Compound, Space group, Functional, Remark, Mixing enthalpy with respect to Cmcm ZrSi2 and Cmcm ZrGe2 [meV/atom]
monoclinic ordered ZrSi0.75Ge1.25, No. 8, LDA, doubtful: it includes the strain energy of another functional's geometry, 15.62